formula & space group & system & functional & remark & result & lab value \\
\hline
monoclinic Cd3ZnS3Te & Cm, #8 & Mg_Zn defect, 1 in 4 & HSE06 hybrid DFT & - & theoretical widest gap near the Fermi level 1.275 eV; theoretical gap between filled and empty levels 1.275 eV & - \\
Ta8Pt & Fmmm & Zr substituting for Ta (next to 8 Ta), 1 in 32 & PET-OMat-S (machine-learned potential) & - & substitution energy 0.46 eV & - \\
Mo2S2SeTe & P3m1 & neutral Te-on-S antisite (site 2 of 2), 24-atom cell, from the pure elements & PET-OMat-S+D3(BJ) (machine-learned potential) & - & defect formation energy 1.22 eV & - \\
hexagonal Nb2WCN2 & P-6m2, #187 & - & HSE06 hybrid DFT & doubtful: it includes the strain energy of another functional's geometry & energy of formation -0.69 eV per atom & - \\
monoclinic Pb4Cd3Te2SSe4 & Cm, #8 & - & MS-B86bl & - & theoretical band gap 0.25 eV & - \\
monoclinic Ba4SnGeBi4 & Cm, #8 & - & rVV10 & doubtful: it includes the strain energy of another functional's geometry & energy of mixing from Ba2GeBi2 and Ba2SnBi2 in the C2/m structure 2.123 meV/atom & - \\
Ca3Mg3In2 & P-62m & - & PET-OMat-S (machine-learned potential) & - & energy of formation -0.22 eV per atom & - \\
Ti3AlN2 MAX phase & - & - & r2SCAN meta-GGA & - & density of states within about 0.4 eV of the Fermi level 0.444 states/eV per atom & - \\
tetragonal lead tetroxide & - & P_Pb defect (6-fold site), 1 in 12 & TPSS & - & theoretical widest gap near the Fermi level 0.358 eV; theoretical gap between filled and empty levels 0.000 eV & undoped Pb3O4 (red lead, P42/mbc): band gap 2.14 eV \\
monoclinic TiCu6Al6 & C2/m, #12 & C_i^× defect, 26-atom cell, from the pure elements & HSE06 hybrid DFT & doubtful: it includes the strain energy of another functional's geometry & defect formation energy 2.09 eV & - \\
orthorhombic In3Ga3P4As2 & Pmm2, #25 & V_As^× defect (next to 2 Ga and 2 In), 24-atom cell & DFT-LDA & doubtful & net spin moment of the cell 0.467 μB; largest spin moment on one atom 0.084 μB & - \\
triclinic KSnH & P-1, #2 & In_Sn defect, 1 in 12 & r2SCAN meta-GGA & - & lattice constant a 4.653 Å; lattice constant b 5.470 Å; lattice constant c 7.101 Å; mean distance from the doped site to its nearest neighbour 1.867 Å; change in volume per atom 0.708 % & - \\
CsNiF3 & R3m & Sb substituting for Ni (site 1 of 2), 1 in 6 & r2SCAN meta-GGA & - & substitution energy 2.28 eV & - \\
monoclinic RuCu4Al5 & Cm, #8 & H_i^× defect, 30-atom cell & OFR2 & - & density of states within about 0.4 eV of the Fermi level 0.306 states/eV per atom & - \\
tetragonal Sc5Co4Ga(110) surface & P4/mmm, #123 & 8.8 Å film & HSE06 hybrid DFT & - & net moment 0.21 μB per atom & - \\
WC-type HfS & P-6m2 & (11-20) surface, 10.1 Å film & WC & doubtful: it includes the strain energy of another functional's geometry & surface energy 2.14 J/m² & - \\